Calculated properties

## Ba3In3Ge2SbO14 (space group P321, #150)
SevenNet-l3i5+D3(BJ) (machine-learned potential) results
elastic constant C44: 23.76 GPa
Hill-averaged Poisson ratio: 0.420
longitudinal sound speed in the polycrystalline material: 4.271 km/s
transverse elastic wave velocity in the polycrystal: 1.584 km/s
θ_D from elastic constants: 211.2 K

## TiCuSiP (space group P4/nmm, #129)
GGA-PBEsol results
elastic constant C44: 97.56 GPa
Hill-averaged Poisson ratio: 0.240
longitudinal sound speed in the polycrystalline material: 7.215 km/s
transverse elastic wave velocity in the polycrystal: 4.222 km/s
θ_D from elastic constants: 588.8 K

## BaMg2P2O8 (space group P-3, #147)
MACE-MPA-0 (machine-learned potential) results
elastic constant C44: 21.58 GPa
Hill-averaged Poisson ratio: 0.326
longitudinal sound speed in the polycrystalline material: 5.639 km/s
transverse elastic wave velocity in the polycrystal: 2.864 km/s
θ_D from elastic constants: 380.2 K

## CdHg5Se3Te3 (space group P3m1, #156)
Stillinger-Weber (force field) results
elastic constant C44: 15.46 GPa
Hill-averaged Poisson ratio: 0.336
longitudinal sound speed in the polycrystalline material: 2.984 km/s
transverse elastic wave velocity in the polycrystal: 1.483 km/s
θ_D from elastic constants: 157.9 K

## KLiHgTe2 (space group I-4m2, #119)
PET-OMAD-S (machine-learned potential) results
elastic constant C44: 3.15 GPa
Hill-averaged Poisson ratio: 0.344
longitudinal sound speed in the polycrystalline material: 2.303 km/s
transverse elastic wave velocity in the polycrystal: 1.123 km/s
θ_D from elastic constants: 121.1 K

## MgScPtAg (space group F-43m, #216)
GGA-PBEsol results
elastic constant C44: 56.59 GPa
Hill-averaged Poisson ratio: 0.347
longitudinal sound speed in the polycrystalline material: 4.277 km/s
transverse elastic wave velocity in the polycrystal: 2.070 km/s
θ_D from elastic constants: 268.2 K

## Sr4P2BrI (space group R-3m, #166)
PET-OMat-S (machine-learned potential) results
elastic constant C44: 14.75 GPa
Hill-averaged Poisson ratio: 0.248
longitudinal sound speed in the polycrystalline material: 3.673 km/s
transverse elastic wave velocity in the polycrystal: 2.126 km/s
θ_D from elastic constants: 217.2 K

## In2Sc3N5 (space group R3m)
MACE-MPA-0 (machine-learned potential) results
elastic constant C44: 34.48 GPa
Hill-averaged Poisson ratio: 0.347
longitudinal sound speed in the polycrystalline material: 6.143 km/s
transverse elastic wave velocity in the polycrystal: 2.973 km/s
θ_D from elastic constants: 401.0 K

## NbMo3 (space group P42/mmc, #131)
PET-MAD-S 1.6 (machine-learned potential) results
elastic constant C44: 63.75 GPa
Hill-averaged Poisson ratio: 0.334
longitudinal sound speed in the polycrystalline material: 5.528 km/s
transverse elastic wave velocity in the polycrystal: 2.763 km/s
θ_D from elastic constants: 363.6 K

## Sc2SSe2 (space group R-3m, #166)
PET-OMAD-S+D3(BJ) (machine-learned potential) results
elastic constant C44: 24.88 GPa
Hill-averaged Poisson ratio: 0.224

## CsK2LaI6 (space group R3, #146)
SevenNet-0 (machine-learned potential) results
elastic constant C44: 2.34 GPa
ω_max(Γ) of the simulation cell: 114.0 cm-1
Hill-averaged Poisson ratio: 0.402
longitudinal sound speed in the polycrystalline material: 1.648 km/s
transverse elastic wave velocity in the polycrystal: 0.667 km/s
θ_D from elastic constants: 58.78 K

## Cr2InB (space group P63/mmc)
HSE results
remark: doubtful
elastic constant C44: 61.84 GPa
Hill-averaged Poisson ratio: 0.116
longitudinal sound speed in the polycrystalline material: 4.406 km/s
transverse elastic wave velocity in the polycrystal: 2.903 km/s
θ_D from elastic constants: 386.1 K

## ScAl4Sb5 (space group I-4, #82)
SevenNet-l3i5 (machine-learned potential) results
elastic constant C44: 12.51 GPa
Hill-averaged Poisson ratio: 0.395
longitudinal sound speed in the polycrystalline material: 3.724 km/s
transverse elastic wave velocity in the polycrystal: 1.551 km/s
θ_D from elastic constants: 165.6 K

## CsBiSTe (space group R3m, #160)
PET-OMat-S+D3(BJ) (machine-learned potential) results
elastic constant C44: 20.02 GPa
Hill-averaged Poisson ratio: 0.279
longitudinal sound speed in the polycrystalline material: 3.020 km/s
transverse elastic wave velocity in the polycrystal: 1.672 km/s
θ_D from elastic constants: 169.9 K

## Be2CdZn2Te5 (space group R3m, #160)
SevenNet-l3i5 (machine-learned potential) results
elastic constant C44: 16.45 GPa
Hill-averaged Poisson ratio: 0.313
longitudinal sound speed in the polycrystalline material: 3.620 km/s
transverse elastic wave velocity in the polycrystal: 1.888 km/s
θ_D from elastic constants: 206.6 K

## Pt2CdCu (space group P4/mmm)
MACE-MPA-0 (machine-learned potential) results
elastic constant C44: 78.80 GPa
Hill-averaged Poisson ratio: 0.334
longitudinal sound speed in the polycrystalline material: 4.031 km/s
transverse elastic wave velocity in the polycrystal: 2.014 km/s
θ_D from elastic constants: 268.6 K

## La3ZnAl3Si2 (space group P-62m, #189)
PET-OMat-S (machine-learned potential) results
elastic constant C44: 56.44 GPa
Hill-averaged Poisson ratio: 0.282
longitudinal sound speed in the polycrystalline material: 4.731 km/s
transverse elastic wave velocity in the polycrystal: 2.608 km/s
θ_D from elastic constants: 306.4 K

## Ca2AuCuP2 (space group P-6m2, #187)
HSE results
elastic constant C44: 36.01 GPa
Hill-averaged Poisson ratio: 0.252
longitudinal sound speed in the polycrystalline material: 4.904 km/s
transverse elastic wave velocity in the polycrystal: 2.824 km/s
θ_D from elastic constants: 344.8 K

## Ti3CuZn2 (space group P4/mmm)
MACE-MPA-0 (machine-learned potential) results
elastic constant C44: 89.48 GPa
Hill-averaged Poisson ratio: 0.337
longitudinal sound speed in the polycrystalline material: 5.310 km/s
transverse elastic wave velocity in the polycrystal: 2.633 km/s
θ_D from elastic constants: 354.8 K

## ordered Ge0.125Si0.875 (space group R3, #146)
PET-OMAD-S (machine-learned potential) results
elastic constant C44: 43.55 GPa
Hill-averaged Poisson ratio: 0.284
theoretical Vickers hardness (H_v, empirical model): 6.175 GPa
longitudinal sound speed in the polycrystalline material: 6.658 km/s
transverse elastic wave velocity in the polycrystal: 3.655 km/s
θ_D from elastic constants: 460.7 K

## Pd2ZnAl (space group P4/mmm, #123)
PET-OMat-S (machine-learned potential) results
elastic constant C44: 72.45 GPa
Hill-averaged Poisson ratio: 0.404

## Au2PdSn (space group R3m, #160)
GGA-PBEsol results
elastic constant C44: -2.62 GPa
orientationally averaged unscreened plasma frequency: 6.477 eV
free-carrier plasma energy in the ab plane: 6.361 eV
bare c-axis plasma frequency ω_p,c: 6.702 eV
⟨ρλ⟩ (orientational average): 10.53 10⁻¹⁶ Ω m²
(ρλ)_ab: 10.66 10⁻¹⁶ Ω m²

## SrAg2S2 (space group P-3m1, #164)
PET-MAD-S 1.6 (machine-learned potential) results
elastic constant C44: 18.85 GPa
Hill-averaged Poisson ratio: 0.329
longitudinal sound speed in the polycrystalline material: 3.959 km/s
transverse elastic wave velocity in the polycrystal: 1.997 km/s
θ_D from elastic constants: 236.4 K

## Sc2GeC (space group R3m, #160)
MACE-MPA-0 (machine-learned potential) results
elastic constant C44: 53.04 GPa
Hill-averaged Poisson ratio: 0.246
longitudinal sound speed in the polycrystalline material: 6.263 km/s
transverse elastic wave velocity in the polycrystal: 3.633 km/s
θ_D from elastic constants: 470.1 K

## Cd2SnGeP4 (space group I-4, #82)
MACE-MPA-0+D3(BJ) (machine-learned potential) results
elastic constant C44: 30.19 GPa
Hill-averaged Poisson ratio: 0.363
longitudinal sound speed in the polycrystalline material: 4.723 km/s
transverse elastic wave velocity in the polycrystal: 2.187 km/s
θ_D from elastic constants: 254.5 K

## TiNiCuAl (space group P-6m2)
SevenNet-l3i5 (machine-learned potential) results
elastic constant C44: 31.30 GPa
Hill-averaged Poisson ratio: 0.362
longitudinal sound speed in the polycrystalline material: 5.609 km/s
transverse elastic wave velocity in the polycrystal: 2.606 km/s
θ_D from elastic constants: 364.5 K

## V4GaSiN2 (space group P-6m2, #187)
PET-OMat-S (machine-learned potential) results
elastic constant C44: 136.1 GPa
Hill-averaged Poisson ratio: 0.254
longitudinal sound speed in the polycrystalline material: 7.385 km/s
transverse elastic wave velocity in the polycrystal: 4.239 km/s
θ_D from elastic constants: 619.9 K

## Mo2CP (space group P63/mmc, #194)
MACE-MPA-0 (machine-learned potential) results
elastic constant C44: 172.5 GPa
Hill-averaged Poisson ratio: 0.280
longitudinal sound speed in the polycrystalline material: 7.707 km/s
transverse elastic wave velocity in the polycrystal: 4.262 km/s
θ_D from elastic constants: 616.1 K

## LaLuCu2O4 (space group P-3m1, #164)
SevenNet-l3i5+D3(BJ) (machine-learned potential) results
elastic constant C44: 7.79 GPa
Hill-averaged Poisson ratio: 0.399

## Mo2WAl (space group P4/mmm, #123)
PET-OMAD-S (machine-learned potential) results
elastic constant C44: 88.99 GPa
Hill-averaged Poisson ratio: 0.357
longitudinal sound speed in the polycrystalline material: 5.323 km/s
transverse elastic wave velocity in the polycrystal: 2.511 km/s
θ_D from elastic constants: 339.8 K

## Hf4CoPd (space group P4/mmm, #123)
MACE-MPA-0 (machine-learned potential) results
elastic constant C44: 63.84 GPa
Hill-averaged Poisson ratio: 0.319
longitudinal sound speed in the polycrystalline material: 3.915 km/s
transverse elastic wave velocity in the polycrystal: 2.020 km/s
θ_D from elastic constants: 254.0 K

## TiTaC (space group R3m)
SevenNet-l3i5 (machine-learned potential) results
elastic constant C44: 39.00 GPa
Hill-averaged Poisson ratio: 0.331